Computed values

BaY₂O₄ (barium yttrium oxide) in Cmcm, #63, hole-type charge carriers
functional: r²SCAN + SOC
600 K Seebeck coefficient when doped to 1e+18 carriers per cubic centimeter: 826 μV K⁻¹
600 K Seebeck coefficient when doped to 1e+19 carriers per cubic centimeter: 628 μV K⁻¹
600 K Seebeck coefficient when doped to 1e+20 carriers per cubic centimeter: 430 μV K⁻¹
600 K Seebeck coefficient when doped to 1e+21 carriers per cubic centimeter: 233 μV K⁻¹

Lu2Ta2O7 in Fd-3m, holes
functional: r²SCAN + SOC
remark: The undoped crystal's own electrons and holes change the coefficient by 10 μV/K or more up to 10²⁰ per cm³ at 300 K, up to 10²¹ at 600 K and up to 10²¹ at 900 K, and the second set's often at heavier doping and lower temperature too. Those values hang on the overlap, and on giving electrons and holes the same relaxation time. r2SCAN can close a real gap. HSE06 gives these bands no gap
600 K Seebeck coefficient when doped to 1e+18 carriers per cubic centimeter: 10 μV K⁻¹
600 K Seebeck coefficient when doped to 1e+19 carriers per cubic centimeter: 10 μV K⁻¹
600 K Seebeck coefficient when doped to 1e+20 carriers per cubic centimeter: 14 μV K⁻¹
600 K Seebeck coefficient when doped to 1e+21 carriers per cubic centimeter: 32 μV K⁻¹

orthorhombic bismuth tungsten oxide in Pca2₁, #29, conduction-band electrons
functional: HSE06 + SOC
600 K Seebeck coefficient when doped to 1e+18 carriers per cubic centimeter: -619 μV K⁻¹
600 K Seebeck coefficient when doped to 1e+19 carriers per cubic centimeter: -421 μV K⁻¹
600 K Seebeck coefficient when doped to 1e+20 carriers per cubic centimeter: -228 μV K⁻¹
600 K Seebeck coefficient when doped to 1e+21 carriers per cubic centimeter: -67 μV K⁻¹

SrAlH₅ (strontium aluminum hydride) in Pbcm, #57, hole-type charge carriers
functional: r²SCAN + SOC
600 K Seebeck coefficient when doped to 1e+18 carriers per cubic centimeter: 650 μV K⁻¹
600 K Seebeck coefficient when doped to 1e+19 carriers per cubic centimeter: 455 μV K⁻¹
600 K Seebeck coefficient when doped to 1e+20 carriers per cubic centimeter: 284 μV K⁻¹
600 K Seebeck coefficient when doped to 1e+21 carriers per cubic centimeter: 174 μV K⁻¹

monazite-type strontium selenate, conduction-band electrons
functional: r²SCAN + SOC
600 K Seebeck coefficient when doped to 1e+18 carriers per cubic centimeter: -506 μV K⁻¹
600 K Seebeck coefficient when doped to 1e+19 carriers per cubic centimeter: -310 μV K⁻¹
600 K Seebeck coefficient when doped to 1e+20 carriers per cubic centimeter: -134 μV K⁻¹

LiSr3SbO6 in R-3c, holes
functional: HSE06 + SOC
600 K Seebeck coefficient when doped to 1e+18 carriers per cubic centimeter: 777 μV K⁻¹
600 K Seebeck coefficient when doped to 1e+19 carriers per cubic centimeter: 579 μV K⁻¹
600 K Seebeck coefficient when doped to 1e+20 carriers per cubic centimeter: 381 μV K⁻¹
600 K Seebeck coefficient when doped to 1e+21 carriers per cubic centimeter: 190 μV K⁻¹

CaBiO₃ (calcium bismuth oxide) in R3, #146, conduction-band electrons
functional: r²SCAN + SOC
remark: The electrons are so heavy that they may hop rather than move in bands, which the calculation assumes
600 K Seebeck coefficient when doped to 1e+18 carriers per cubic centimeter: -817 μV K⁻¹
600 K Seebeck coefficient when doped to 1e+19 carriers per cubic centimeter: -619 μV K⁻¹
600 K Seebeck coefficient when doped to 1e+20 carriers per cubic centimeter: -420 μV K⁻¹
600 K Seebeck coefficient when doped to 1e+21 carriers per cubic centimeter: -218 μV K⁻¹

ordered Ba₀.₇₅Sr₀.₂₅Si₂O₂N₂ in P1, #1, hole-type charge carriers
functional: r²SCAN + SOC
600 K Seebeck coefficient when doped to 1e+18 carriers per cubic centimeter: 693 μV K⁻¹
600 K Seebeck coefficient when doped to 1e+19 carriers per cubic centimeter: 495 μV K⁻¹
600 K Seebeck coefficient when doped to 1e+20 carriers per cubic centimeter: 299 μV K⁻¹
600 K Seebeck coefficient when doped to 1e+21 carriers per cubic centimeter: 129 μV K⁻¹

SrLa₄Al₄TiO₁₅ in Cmmm, #65, hole-type charge carriers
functional: r²SCAN + SOC
600 K Seebeck coefficient when doped to 1e+18 carriers per cubic centimeter: 794 μV K⁻¹
600 K Seebeck coefficient when doped to 1e+19 carriers per cubic centimeter: 596 μV K⁻¹
600 K Seebeck coefficient when doped to 1e+20 carriers per cubic centimeter: 398 μV K⁻¹
600 K Seebeck coefficient when doped to 1e+21 carriers per cubic centimeter: 205 μV K⁻¹

bismutocolumbite (bismuth orthoniobate), hole-type charge carriers
functional: r²SCAN + SOC
600 K Seebeck coefficient when doped to 1e+18 carriers per cubic centimeter: 776 μV K⁻¹
600 K Seebeck coefficient when doped to 1e+19 carriers per cubic centimeter: 578 μV K⁻¹
600 K Seebeck coefficient when doped to 1e+20 carriers per cubic centimeter: 380 μV K⁻¹
600 K Seebeck coefficient when doped to 1e+21 carriers per cubic centimeter: 184 μV K⁻¹

CsK₂Ho(PO₄)₂ in P3̄m1, #164, conduction-band electrons
functional: hybrid DFT (HSE06)
600 K Seebeck coefficient when doped to 1e+18 carriers per cubic centimeter: -483 μV K⁻¹
600 K Seebeck coefficient when doped to 1e+19 carriers per cubic centimeter: -288 μV K⁻¹
600 K Seebeck coefficient when doped to 1e+20 carriers per cubic centimeter: -119 μV K⁻¹

Rb₂GeS₃ in C2/m, #12, hole-type charge carriers
functional: HSE06 + SOC
600 K Seebeck coefficient when doped to 1e+18 carriers per cubic centimeter: 758 μV K⁻¹
600 K Seebeck coefficient when doped to 1e+19 carriers per cubic centimeter: 560 μV K⁻¹
600 K Seebeck coefficient when doped to 1e+20 carriers per cubic centimeter: 363 μV K⁻¹
600 K Seebeck coefficient when doped to 1e+21 carriers per cubic centimeter: 177 μV K⁻¹

MgCd₂Se₂S in Cmc2₁, #36, conduction-band electrons
functional: HSE06 + SOC
600 K Seebeck coefficient when doped to 1e+18 carriers per cubic centimeter: -364 μV K⁻¹
600 K Seebeck coefficient when doped to 1e+19 carriers per cubic centimeter: -178 μV K⁻¹
600 K Seebeck coefficient when doped to 1e+20 carriers per cubic centimeter: -55 μV K⁻¹

C₄H₁₄CaN₂O₇ in P1̄, #2, hole-type charge carriers
functional: HSE06 + SOC
600 K Seebeck coefficient when doped to 1e+18 carriers per cubic centimeter: 740 μV K⁻¹
600 K Seebeck coefficient when doped to 1e+19 carriers per cubic centimeter: 541 μV K⁻¹
600 K Seebeck coefficient when doped to 1e+20 carriers per cubic centimeter: 343 μV K⁻¹
600 K Seebeck coefficient when doped to 1e+21 carriers per cubic centimeter: 142 μV K⁻¹

AgO (argentic oxide) in I4₁/a, #88, hole-type charge carriers
functional: r²SCAN + SOC
remark: The undoped crystal's own electrons and holes change the coefficient by 10 μV/K or more up to 10¹⁹ per cm³ at 300 K, up to 10²⁰ at 600 K and up to 10²¹ at 900 K, and the second set's often at heavier doping and lower temperature too. Those values, of which some even have their sign reversed, hang on the gap, and on giving electrons and holes the same relaxation time. r2SCAN usually makes a gap too narrow. HSE06 gives these bands a gap of 0.89 eV
600 K Seebeck coefficient when doped to 1e+18 carriers per cubic centimeter: -48 μV K⁻¹
600 K Seebeck coefficient when doped to 1e+19 carriers per cubic centimeter: -19 μV K⁻¹
600 K Seebeck coefficient when doped to 1e+20 carriers per cubic centimeter: 187 μV K⁻¹
600 K Seebeck coefficient when doped to 1e+21 carriers per cubic centimeter: 156 μV K⁻¹

C₆H₆CdINO₃ in P1̄, #2, conduction-band electrons
functional: HSE06 + SOC
remark: The electrons are so heavy that they may hop rather than move in bands, which the calculation assumes
600 K Seebeck coefficient when doped to 1e+18 carriers per cubic centimeter: -725 μV K⁻¹
600 K Seebeck coefficient when doped to 1e+19 carriers per cubic centimeter: -527 μV K⁻¹
600 K Seebeck coefficient when doped to 1e+20 carriers per cubic centimeter: -328 μV K⁻¹
600 K Seebeck coefficient when doped to 1e+21 carriers per cubic centimeter: -123 μV K⁻¹

RbKS (rubidium potassium sulfide) in Pnma, #62, hole-type charge carriers
functional: r²SCAN + SOC
600 K Seebeck coefficient when doped to 1e+18 carriers per cubic centimeter: 797 μV K⁻¹
600 K Seebeck coefficient when doped to 1e+19 carriers per cubic centimeter: 598 μV K⁻¹
600 K Seebeck coefficient when doped to 1e+20 carriers per cubic centimeter: 402 μV K⁻¹
600 K Seebeck coefficient when doped to 1e+21 carriers per cubic centimeter: 215 μV K⁻¹

Cs₂LiScCl₆ (cesium lithium scandium chloride) in R3̄m, #166, hole-type charge carriers
functional: r²SCAN + SOC
600 K Seebeck coefficient when doped to 1e+18 carriers per cubic centimeter: 785 μV K⁻¹
600 K Seebeck coefficient when doped to 1e+19 carriers per cubic centimeter: 587 μV K⁻¹
600 K Seebeck coefficient when doped to 1e+20 carriers per cubic centimeter: 392 μV K⁻¹
600 K Seebeck coefficient when doped to 1e+21 carriers per cubic centimeter: 217 μV K⁻¹

Ag₃AsS₃ (silver orthothioarsenite) in R3c, #161, conduction-band electrons
functional: r²SCAN + SOC
600 K Seebeck coefficient when doped to 1e+18 carriers per cubic centimeter: -642 μV K⁻¹
600 K Seebeck coefficient when doped to 1e+19 carriers per cubic centimeter: -444 μV K⁻¹
600 K Seebeck coefficient when doped to 1e+20 carriers per cubic centimeter: -255 μV K⁻¹
600 K Seebeck coefficient when doped to 1e+21 carriers per cubic centimeter: -96 μV K⁻¹

Ge2O3 in R-3, electrons
functional: r²SCAN + SOC
600 K Seebeck coefficient when doped to 1e+18 carriers per cubic centimeter: -745 μV K⁻¹
600 K Seebeck coefficient when doped to 1e+19 carriers per cubic centimeter: -547 μV K⁻¹
600 K Seebeck coefficient when doped to 1e+20 carriers per cubic centimeter: -348 μV K⁻¹
600 K Seebeck coefficient when doped to 1e+21 carriers per cubic centimeter: -152 μV K⁻¹

ordered ZnSnSb₀.₅P₁.₅ in C2, #5, conduction-band electrons
functional: r²SCAN + SOC
remark: The undoped crystal's own electrons and holes change the coefficient by 10 μV/K or more up to 10¹⁸ per cm³ at 900 K, and the second set's often at heavier doping and lower temperature too. Those values hang on the gap, and on giving electrons and holes the same relaxation time. r2SCAN usually makes a gap too narrow. HSE06 gives these bands a gap of 1.00 eV
600 K Seebeck coefficient when doped to 1e+18 carriers per cubic centimeter: -368 μV K⁻¹
600 K Seebeck coefficient when doped to 1e+19 carriers per cubic centimeter: -219 μV K⁻¹
600 K Seebeck coefficient when doped to 1e+20 carriers per cubic centimeter: -130 μV K⁻¹

Ta₂PdSe₂S₄ in C2/m, #12, conduction-band electrons
functional: r²SCAN + SOC
remark: The undoped crystal's own electrons and holes change the coefficient by 10 μV/K or more up to 10²¹ per cm³ at 300 K, up to 10²¹ at 600 K and up to 10²¹ at 900 K, and the second set's often at heavier doping and lower temperature too. Those values hang on the overlap, and on giving electrons and holes the same relaxation time. r2SCAN can close a real gap. HSE06 gives these bands no gap
600 K Seebeck coefficient when doped to 1e+18 carriers per cubic centimeter: -21 μV K⁻¹
600 K Seebeck coefficient when doped to 1e+19 carriers per cubic centimeter: -21 μV K⁻¹
600 K Seebeck coefficient when doped to 1e+20 carriers per cubic centimeter: -22 μV K⁻¹
600 K Seebeck coefficient when doped to 1e+21 carriers per cubic centimeter: -12 μV K⁻¹

K3HSe2O8 in C2/c, holes
functional: HSE06 + SOC
600 K Seebeck coefficient when doped to 1e+18 carriers per cubic centimeter: 770 μV K⁻¹
600 K Seebeck coefficient when doped to 1e+19 carriers per cubic centimeter: 572 μV K⁻¹
600 K Seebeck coefficient when doped to 1e+20 carriers per cubic centimeter: 374 μV K⁻¹
600 K Seebeck coefficient when doped to 1e+21 carriers per cubic centimeter: 181 μV K⁻¹

BaZr(AsO₄)₂ in C2/m, #12, hole-type charge carriers
functional: r²SCAN + SOC
600 K Seebeck coefficient when doped to 1e+18 carriers per cubic centimeter: 794 μV K⁻¹
600 K Seebeck coefficient when doped to 1e+19 carriers per cubic centimeter: 596 μV K⁻¹
600 K Seebeck coefficient when doped to 1e+20 carriers per cubic centimeter: 398 μV K⁻¹
600 K Seebeck coefficient when doped to 1e+21 carriers per cubic centimeter: 202 μV K⁻¹